{"compound": "bare Ru(0001)", "system": "ordered monolayer of the phosphonic acid C10H6F17O3P (R-PO(OH)2 → RPO3H* + ½ H2, R = 1H,1H,2H,2H-perfluorodecyl), 2.65 molecules per nm², 1 per cell", "method": "BEEF-vdW on rev-vdW-DF2 geometries", "remark": "this kind of calculation missed its lab check; such changes were mostly too negative", "work-function modification Δϕ due to the coating [eV]": -1.21}
{"compound": "bare rutile TiO2(110)", "system": "ordered monolayer of the alcohol C10H5F17O (R-OH → RO* + H*, R = 1H,1H,2H,2H-perfluorodecyl, H* on a surface anion), 2-molecule cell, 3.49 molecules/nm²", "method": "rev-vdW-DF2", "remark": "this kind of calculation missed its lab check; sensitive to the slab's thickness; such changes were mostly too negative; protons moved, so the layer isn't quite the equation's product", "coating-induced vacuum level shift without band bending [eV]": -0.18}
{"compound": "bare Al(111)", "system": "ordered monolayer of the alkyne C6H10 (R-C≡CH → RCC* + ½ H2, R = butyl), 4.15 molecules per nm², 2 per cell", "method": "BEEF-vdW on rev-vdW-DF2 geometries", "remark": "this kind of calculation missed its lab check; such changes were mostly too negative; a thicker slab binds a little more weakly", "work-function modification Δϕ due to the coating [eV]": -1.07}
{"compound": "pristine (111) facet of Pt", "system": "ordered monolayer of the sulfonic acid C4H10O3S (R-SO3H → RSO3* + ½ H2, R = butyl), 1-molecule cell, 5 molecules/nm²", "method": "optB88-vdW on rev-vdW-DF2 geometries", "remark": "this kind of calculation missed its lab check; such changes were mostly too negative; noisy by about 0.05 eV; includes a rearrangement of the surface", "work-function modification Δϕ due to the coating [eV]": -2.41}
{"compound": "bare Au(111)", "system": "ordered monolayer of the amine C10H6F17N (R-NH2 → RNH2*, R = 1H,1H,2H,2H-perfluorodecyl), 2.29 molecules per nm², 1 per cell", "method": "r2SCAN+rVV10 on rev-vdW-DF2 geometries", "remark": "this kind of calculation missed its lab check; such changes were mostly too negative; without the herringbone reconstruction", "work-function modification Δϕ due to the coating [eV]": -0.94}
{"compound": "bare (10-10) surface of GaN", "system": "ordered monolayer of the sulfonic acid C10H5F17O3S (R-SO3H → RSO3* + H*, R = 1H,1H,2H,2H-perfluorodecyl, H* on a surface anion), 2-molecule cell, 2.43 molecules/nm²", "method": "BEEF-vdW on rev-vdW-DF2 geometries", "remark": "this kind of calculation missed its lab check; such changes were mostly too negative", "coating-induced vacuum level shift without band bending [eV]": 0.01}
{"compound": "pristine (111) facet of Ir", "system": "ordered monolayer of the carboxylic acid C9H18O2 (R-COOH → RCOO* + ½ H2, R = octyl), 1-molecule cell, 3.93 molecules/nm²", "method": "BEEF-vdW on rev-vdW-DF2 geometries", "remark": "this kind of calculation missed its lab check; such changes were mostly too negative", "work-function modification Δϕ due to the coating [eV]": -1.93}
{"compound": "bare α-Al2O3(1-102)", "system": "ordered monolayer of the amine C10H6F17N (R-NH2 → RNH2*, R = 1H,1H,2H,2H-perfluorodecyl), 2.74 molecules per nm², 2 per cell", "method": "rev-vdW-DF2", "remark": "this kind of calculation missed its lab check; such changes were mostly too negative", "coating-induced vacuum level shift without band bending [eV]": -1.41}
{"compound": "pristine (110) facet of Ta", "system": "ordered monolayer of the sulfonic acid C10H5F17O3S (R-SO3H → RSO3* + ½ H2, R = 1H,1H,2H,2H-perfluorodecyl), 2-molecule cell, 3.72 molecules/nm²", "method": "optB88-vdW on rev-vdW-DF2 geometries", "remark": "this kind of calculation missed its lab check; such changes were mostly too negative; noisy by about 0.05 eV", "work-function modification Δϕ due to the coating [eV]": -1.20}
{"compound": "bare (110) surface of RuAl", "system": "ordered monolayer of the phosphonic acid C2H7O3P (R-PO(OH)2 → RPO3H* + ½ H2, R = ethyl), 1-molecule cell, 3.99 molecules/nm²", "method": "optB88-vdW on rev-vdW-DF2 geometries", "remark": "this kind of calculation missed its lab check; r2SCAN+rVV10's magnetism here may be an artefact; such changes were mostly too negative; noisy by about 0.05 eV", "work-function modification Δϕ due to the coating [eV]": -1.16}
{"compound": "hydroxylated m-HfO2(-111) surface, 2.3 terminal OH groups and 2.3 bridging OH groups per nm²", "system": "ordered monolayer of the silanetriol C8H20O3Si (O-H* + R-Si(OH)3 → O-Si(OH)2R* + H2O, R = octyl), 1-molecule cell, 2.29 molecules/nm²", "method": "optB88-vdW on rev-vdW-DF2 geometries", "remark": "this kind of calculation missed its lab check; such changes were mostly too negative; the silanes aren't cross-linked; protons moved, so the layer isn't quite the equation's product; includes a rearrangement of the surface", "coating-induced vacuum level shift without band bending [eV]": -1.33}
{"compound": "bare TiC(100)", "system": "ordered monolayer of the phosphonic acid C4H11O3P (R-PO(OH)2 → RPO3H* + ½ H2, R = butyl), 3.57 molecules per nm², 1 per cell", "method": "r2SCAN+rVV10 on rev-vdW-DF2 geometries", "remark": "this kind of calculation missed its lab check; such changes were mostly too negative", "work-function modification Δϕ due to the coating [eV]": -0.14}